PBEsol on HSE06 geometries gives an O vacancy (charge +2; 1.7 Å into the amorphous SiO2 from the interface at the N face (000-1) of GaN; nearest its centre are O at 0.8 Å, Si at 1.5 Å and Ga at 1.8 Å) in a stack of SiO2/GaN structure with polar interfaces (remark: atoms' shifts narrowly missed their lab check; one small model of the interface; atoms move off their sites) an initial-state O 1s BE with the defect minus that without it, for one atom 2.6 Å from the defect center of 1.15 eV, an initial-state N 1s BE with the defect minus that without it, for one atom 2.8 Å from the defect center of 1.03 eV, an initial-state O 1s BE with the defect minus that without it, for one atom 2.9 Å from the defect center of 1.71 eV, an initial-state N 1s BE with the defect minus that without it, for one atom 3.0 Å from the defect center of 1.36 eV, an initial-state O 1s BE with the defect minus that without it, for one atom 3.2 Å from the defect center of 0.77 eV and an initial-state Ga 2p BE with the defect minus that without it, for one atom 3.3 Å from the defect center of 1.08 eV.
DFT (r2SCAN) predicts that C on O's site next to a vacancy of O in β-Ga2O3 (C2/m) (on the O site with 4 Ga neighbours at a mean 2.01 Å and the O site with 3 Ga neighbours at a mean 1.87 Å, net spin 0 μB at charge +2 and 1 μB at charge +1, in a metastable form at charge +1) (remark: one charge is never the lowest (negative U); the host also self-traps holes; such energies were too low in their lab check) has a vertical emission energy for radiative capture of a hole by the defect in charge state +1 of 0.40 eV.
DFT (r2SCAN) predicts that migration of the He interstitial in CuAu-I ordered In0.5Ga0.5As (an ordered alloy, path: the lowest for long-range travel within one plane, charge 0) (remark: a rival form or path lies close; not checked against measurements) has a migration volume (positive if pressure raises the barrier) of 2.2 Å3, a biaxial strain sensitivity of the activation energy for migration, (001) plane, tension positive of -10 meV/%, a lower limit over orientations of the change in hopping barrier per unit tensile strain, uniaxially stressed along [100] of the tetragonal cell of -21 meV/% and a highest slope of migration energy versus tensile strain among orientations, uniaxial stress along [100] (tetragonal axes) of 11 meV/%.
DD-PBE0 predicts that interstitial O2 in a-InGaZnO with In:Ga:Zn = 3:1:2 (remark: a learned potential made the glass; not checked against measurements, and a related check on crystals missed) has a std. dev. over void-side sites of the effective correlation energy U of 0.45 eV.
HSE06 (partly with r2SCAN force constants) + T-matrix and Boltzmann transport gives Ir_Ga in zinc-blende GaAs (No. 216) (+1 charge state with 1 unpaired e⁻, excluding scattering by free carriers) (remark: the same calculation in r2SCAN missed its lab check on dopants that give free carriers; the defect's scattering is probably a little low; leaves out scattering by the defect's spin or reorientation; rough, as its electronic state depends on the k-points) a n_defect for a 10% reduction in κL at 300 K of 1.3e+18 cm⁻³ and a n_defect for a 50% reduction in κL at 300 K of 3.5e+19 cm⁻³.
DFT (r2SCAN) predicts that the B_Si–V_O center in HfSiO4 (No. 141) (charge state +1) has a Bader charge of one O atom 1.5 Å from the defect center of -1.51 e, an average Bader charge of 2 O atoms 1.9 Å from the defect center of -1.47 e, a Bader charge of one Hf atom 2.7 Å from the defect center of 2.73 e, an average Bader charge of 2 O atoms 3.0 Å from the defect center of -1.48 e, an average Bader charge of 2 O atoms 3.2 Å from the defect center of -1.48 e and a Bader charge of one Hf atom 3.3 Å from the defect center of 2.69 e.
HSE06 on r2SCAN geometries predicts that a Ga atom (bonded to 4 O; 3.59 Å from the defect) at interstitial H (charge -1; as H on metal; nearest metals Zn at 1.7 Å, In at 2.0 Å, In at 2.8 Å, Zn at 3.1 Å and Ga at 3.4 Å) in amorphous multicomponent oxide with In, Ga and Zn cations in a mole ratio of 1:1:2 (remark: such values missed their lab check; a learned potential made the glass; usually not the lowest form at this charge) has a ⁷¹Ga quadrupolar coupling constant C_Q of -18.8 MHz.
HSE06-D3(BJ)//r2SCAN+rVV10 predicts that the reaction O-H* + GaCl3 → O-GaCl2* + HCl (first ligand exchange) on α-cristobalite SiO2(101) at a hydroxyl coverage of 4.9 nm⁻² (one OH per silanol Si) (in-plane supercell area of 1.63 nm²) (remark: r2SCAN+rVV10 missed its lab check on barriers) has an activation energy from the adsorbed state of 0.86 eV, a transition-state energy relative to the separated reactants of -0.47 eV and a reverse energy barrier from the product state before desorption of 0.45 eV.
PBEsol on HSE06 geometries gives the Ga_Zr–Si_Zr center in monoclinic ZrO2 (No. 14) (charge 0, spin 1/2, about C1 symmetry, nucleus: Zr with 7 O at 2.06 to 2.22 Å, 2.22 Å from the atom with the most spin) (remark: a lower, rearranged state exists) a ⁹¹Zr quadrupole coupling constant CQ of -46.4 MHz and a N↑ − N↓ in the atom's Voronoi cell of -0.009 electrons.
RPBE on r2SCAN geometries gives Sn diffusion via vacancies in TaB2 (No. 191) (Ta-site substitutional–vacancy pair, vacancy also on the Ta site) (remark: the same calculation in r2SCAN missed its lab check) an extrinsic diffusion activation energy (fixed vacancy concentration) of 4.58 eV.
hybrid DFT (HSE06) gives the Sr_Hf–Ti_Hf center in ordered Hf0.5Zr0.5O2 (No. 7) (polar orthorhombic phase, Hf and Zr in alternate (001) planes, charge -1, spin 1/2, about C1 symmetry, nucleus: Sr with 8 O at 2.33 to 3.02 Å, part of the defect, 2.33 Å from the atom with the most spin) (remark: this charge is never the stable one; the isotropic part lacks core polarization) an isotropic ⁸⁷Sr hyperfine coupling constant of -19.4 MHz and an axial hyperfine constant b(⁸⁷Sr) (with A∥ = a + 2b) of -6.75 MHz.
transition-state theory with Eckart tunneling on PW6B95-D3(BJ)//ωB97X-D3(BJ) predicts that the gas-phase formation of W(CH3)4F2 and Al(CH3)2F from W(CH3)3F3 and Al(CH3)3 via ligand exchange (remark: not checked against measurements; overstated, as the saddle lies below the reactants) has a log₁₀ of the second-order rate constant (cm³ molecule⁻¹ s⁻¹) in the infinite-pressure limit at 100 °C of -9.9, a log₁₀ of the second-order rate constant (cm³ molecule⁻¹ s⁻¹) in the infinite-pressure limit at 200 °C of -11.0, a log₁₀ of the second-order rate constant (cm³ molecule⁻¹ s⁻¹) in the infinite-pressure limit at 300 °C of -11.9 and a log₁₀ of the second-order rate constant (cm³ molecule⁻¹ s⁻¹) in the infinite-pressure limit at 400 °C of -12.4.
r2SCAN on r2SCAN+rVV10 geometries predicts that the reaction Sr-O + NH3 → Sr-NH2 + H-O of one molecule with one Sr-O bond in amorphous-phase SrTiO3 (at one 2.5 Å bond picked as typical, with the attacked Sr bonded to 8 O, and the leaving O to 1 Ti and 4 Sr at angles of 87°, 95°, 104° and 105° to the bond) (remark: not checked against measurements; a learned potential made the glass; other bonds change too; the search is unsure in glasses with a metal) has a reactant complex energy with respect to the isolated molecule and the empty glass of 0.67 eV.
ωB97M-V//ωB97X-D3(BJ) gives the gas-phase dissociation Sb(NEtMe)2(OH) → Sb(NEtMe)(OH) + NEtMe (remark: not checked against measurements) a bond dissociation energy at 0 K of 2.41 eV.
PBE0-D3(BJ)//ωB97X-D3(BJ) gives the gas-phase dissociation SbCl3(SMe2) → SbCl3 + Me2S (remark: not checked against measurements) a bond dissociation energy at 0 K of 0.48 eV.
hybrid DFT (HSE06) gives a V_O–N pair near the amorphous SiO2/β-Ga2O3(-201) heterointerface (1.0 Å from interface 1 on the β-Ga2O3 side) (remark: one site in one model) a net magnetic moment (spin only) in charge state -1 of 0.00 μ_B, a d_min of the N atom (bond to Ga, q = -1) of 1.784 Å and an IAO atomic charge of N for the defect in charge state -1 of -0.97 e.
r2SCAN + T-matrix and Boltzmann transport gives P_O in rutile SnO2 (No. 136) (charge state +3, off-site P (interstitial–vacancy-like), free-carrier scattering neglected, defect concentration 1×10²⁰ cm⁻³, directionally averaged) (remark: this method missed its lab check on dopants that give free carriers; the defect's scattering is probably a little low) a lattice thermal conductivity κL at 200 K of 26.8 W m⁻¹ K⁻¹, a lattice thermal conductivity κL at 400 K of 16.8 W m⁻¹ K⁻¹ and a lattice thermal conductivity κL at 600 K of 12.6 W m⁻¹ K⁻¹.
PBEsol ΔSCF on r2SCAN geometries predicts that the Mg_In–N_P center in zinc-blende InP (No. 216) (charge -1, atom: In with 1 N at 2.23 Å and 3 P at 2.59 to 2.60 Å, 2.2 Å from the defect) (remark: such values missed their lab check, which had only other elements; one k-point can split like atoms by about 0.3 eV) has an In 3d core-level shift relative to the perfect crystal of -0.14 eV.
HSE06 ΔSCF gives an O atom (bonded to 2 Si at 1.64 to 1.65 Å with an angle of 144°; 2.4 Å from the defect's centre; 3.9 Å into the amorphous SiO2 from the interface) at an O vacancy (charge 0; 3.9 Å into the amorphous SiO2 from the interface) in a stack of 4H-SiC(11-20)/SiO2 interface structure (remark: atoms' shifts narrowly missed their lab check; one small model of the interface) an O 1s XPS peak shift toward higher binding energy from the average position inside the amorphous SiO2 before the defect is introduced of -0.20 eV.
PBEsol + spin-orbit coupling + Landauer transport predicts that the (30-32)[1-210] symmetric tilt grain boundary in hcp Hf (remark: the same calculation in r2SCAN missed its lab check) has an AR of 2.70 fΩ m², a mean reflection coefficient for electrons of 57.9 % and a Landauer conductance divided by cross-sectional area of 0.2149 ×10¹⁵ S/m².
r2SCAN with HSE06 band edges gives Re_Al in ordered Ga0.125Al0.875N (No. 8) (ordered alloy, Wyckoff position 4b, coordinated by 4 N at an average distance of 1.89 Å) a ZPL position for electron capture by a center of charge +2 of 2.81 eV, a dFC (electron capture, initial charge state +2) of 0.66 eV, an average vibrational quantum for electron capture by a centre of charge +2 of 81 meV, a Huang–Rhys factor S (lower bound, electron capture, q = +2) of 8.1, a classical barrier for nonradiative electron capture in the +2 charge state of 1.75 eV and an emission bandwidth at 300 K for electron capture by a center of charge +2 of 0.57 eV.
ωB97X-D3(BJ) predicts that the gas-phase protolysis Al(CH3)2Cl + HBr → Al(CH3)BrCl + CH4 has an entropy of the singlet transition state relative to the separated reactants at 298 K and 1 bar of -144.1 J/(mol K) and a zero-point energy of the singlet transition state relative to the separated reactants of 2.0 kJ mol⁻¹.
hybrid DFT (HSE06) gives the Ag_Zn–Ga_Zn center in wurtzite ZnO (No. 186) (most stable configuration of each charge state) (remark: not checked against measurements) a ΔEf (q = 0) at a hydrostatic volume change ΔV/V0 = -1.5% of 99 meV, a ΔEf (q = 0) at a hydrostatic volume change ΔV/V0 = +1.5% of -97 meV, a formation enthalpy change of the defect in charge state 0 with -2% equibiaxial strain in the (001) plane of 129 meV, a formation enthalpy change of the defect in charge state 0 with +2% equibiaxial strain in the (001) plane of -160 meV, a change in defect formation energy at -1% strain under uniaxial stress along [100] for charge state 0, most favorable orientation of 16 meV and a change in defect formation energy at +1% strain under uniaxial stress along [100] for charge state 0, most favorable orientation of -29 meV.
transition-state theory on r2SCAN+rVV10 predicts that a stepped Al(100) surface with a single Zn adatom at a close-packed step (remark: this method missed its lab check on barriers) has a hop frequency per pathway for crossing the descending step at 25 °C of 0.32 s⁻¹, a hop frequency per pathway for crossing the descending step at 100 °C of 150 s⁻¹, a hop frequency per pathway for crossing the descending step at 250 °C of 170000 s⁻¹ and a hop frequency per pathway for crossing the descending step at 400 °C of 8.5e+06 s⁻¹.
r2SCAN on HSE06 geometries gives the Be_Al–Zn_Al center in wurtzite AlN (No. 186) (charge +1, spin 3/2, about Cs symmetry, nucleus: Zn with 4 N at 1.91 to 2.17 Å, part of the defect, 5.13 Å from the atom with the most spin) (remark: a lower, rearranged state exists; a state with opposed spins is lower; the ground state is unsure) a zinc-67 nuclear quadrupole coupling constant (NQCC) of -41.1 MHz and a N↑ − N↓ in the atom's Voronoi cell of 0.116 electrons.
DFT (r2SCAN) gives an O atom (bonded to 1 In and 2 Ga; to 2 In and 1 Ga without the defect; 2.82 Å from the defect) at interstitial H (charge -1; as a hydroxyl; nearest metals Ga at 2.3 Å, Ga at 2.4 Å, In at 2.7 Å, In at 2.8 Å and In at 3.0 Å) in amorphous multicomponent oxide with In, Ga and Zn cations in a mole ratio of 2:3:1 (remark: not checked against measurements; a learned potential made the glass; metals trap two of the electrons, and in HSE06 such forms are almost never as stable as charge +1; includes a lasting rearrangement of the glass; without the cell's charged background, about 0.2 eV higher per unit of positive charge; with the core hole its sign may differ) an initial-state O 1s core-level binding energy shift relative to the O average in the defect-free film of -0.02 eV and an O 1s binding energy shift in the initial-state approximation, relative to the same atom without the defect of 0.42 eV.
harmonic transition-state theory on rev-vdW-DF2 gives MoOCl4* dissociation to MoCl4* + O* on Al/Mo(321) with 5.4 Al atoms/nm² (in-plane cell area 1.11 nm²) (remark: this method missed its lab check on clean surfaces' barriers; may be too fast, as any rise to the separated fragments isn't counted) a log₁₀ of the surface reaction probability per collision from the gas phase at 300 °C of 0.0.
PBEsol on r2SCAN geometries predicts that Ca on Ti's site in TiSi2 (Cmcm) (remark: not checked against measurements) has a Ca impurity formation energy, referenced to bulk Ca and bulk Ti of 2.44 eV.
LC-ωPBE-D3(BJ)/SMD//B3LYP-D4 predicts that the aqueous cleavage of the Sc-N bond of ScCl2(H2O)-NHSc(OH)2(H2O) (a cluster model of ScN) by acid hydrolysis with H3O⁺ (3 further explicit waters, etchant at 1 mol/L, hydrolysis) (remark: this method missed its lab check; the metal has fewer neighbors than in many solids, so may react far more easily than its film; the metal may hold too few waters; ωB97M-V's barriers on metals are below measured ones; forms with a further bridge, which can be much lower, were left out) has a Gibbs free energy barrier at 25 °C (largest rise from the reactants or any preceding minimum) of 66.3 kJ mol⁻¹ and a log10 of the Eyring rate constant per bond (s⁻¹) at 25 °C and 1 M etchant of 1.2.
LAK on r2SCAN geometries gives an O atom (bonded to 3 In; to 4 In without the defect; 1.62 Å from the defect) at an O vacancy (charge +2; the missing O was bonded to 3 In; nearest metals In at 2.1 Å, In at 2.2 Å, In at 2.4 Å, In at 2.8 Å and In at 3.3 Å) in In2O3 with an amorphous structure (remark: such values missed their lab check; a learned potential made the glass) a ¹⁷O NMR quadrupolar coupling parameter C_Q of 4.18 MHz.
PBE0-D3(BJ)//ωB97X-D3(BJ) predicts that the gas-phase protolysis Rh(acac)(cod) + HN(CH3)2 → Rh(N(CH3)2)(cod) + Hacac (Hacac: acetylacetone (enol), acac: acetylacetonate, cod: 1,5-cyclooctadiene) (remark: the same calculation in ωB97M-V missed its lab check on transition metals' reaction enthalpies) has a ΔrH(298 K) of 145.9 kJ mol⁻¹.
DFT (PBEsol) predicts that a single Sn adatom on monolayer 1T-PtSe2 (remark: the same calculation in r2SCAN+rVV10 missed its lab check on barriers) has an Ed (hopping, easiest direction) of 0.202 eV.